DFT results

HSE06 (partly with r2SCAN force constants) + T-matrix and Boltzmann transport gives a Ge-on-C substitution (Ge_C) in zinc-blende SiC (1 × 10^20 defects per cm^3, each with charge +2 and 2 unpaired electrons, no phonon scattering by free carriers) (remark: the same calculation in r2SCAN missed its lab check on dopants that give free carriers; the defect's scattering is probably a little low; leaves out scattering by the defect's spin or reorientation; may not be converged in the phonon mesh; rough, as its electronic state depends on the k-points) a lattice contribution to thermal conductivity at 300 K including boundary scattering with L_b = 20 nm of 27.6 W m⁻¹ K⁻¹, a lattice contribution to thermal conductivity at 300 K including boundary scattering with L_b = 100 nm of 54.9 W m⁻¹ K⁻¹ and a lattice contribution to thermal conductivity at 300 K including boundary scattering with L_b = 1000 nm of 85.8 W m⁻¹ K⁻¹.